{"compound": "ordered Zr0.5Ti0.5Si", "space_group": "Pmc21, #26", "method": "GGA-PBEsol", "lattice parameter a [angstrom]": 3.702, "cell parameter along the b axis [angstrom]": 5.137, "unit-cell parameter c [angstrom]": 6.737, "density [g/cm3]": 5.061, "average distance from each atom to its closest neighbor [angstrom]": 2.530, "min. internuclear distance [angstrom]": 2.422}
{"compound": "ordered Mo0.5W0.5N", "space_group": "P3m1, #156", "system": "indium-on-tungsten substitution (site 1 of 2), 1 in 8", "method": "GGA-PBEsol", "lattice parameter a [angstrom]": 2.851, "unit-cell parameter c [angstrom]": 11.44, "⟨d⟩ from the doped site to its 6 NNs [angstrom]": 2.271, "volumetric strain based on volume per atom [%]": 1.343}
{"compound": "zircon-type lutetium phosphate", "method": "GGA-PBEsol", "lattice parameter a [angstrom]": 6.796, "unit-cell parameter c [angstrom]": 5.952, "expt.": "a = 6.785, c = 5.947 Å (xenotime, single crystal, single-crystal X-ray diffraction)"}
{"compound": "niobium", "system": "zirconium at a substitutional site, 1 in 32", "method": "GGA-PBEsol", "lattice parameter a [angstrom]": 3.280, "⟨d⟩ from the doped site to its 8 NNs [angstrom]": 2.890, "volumetric strain based on volume per atom [%]": 0.664}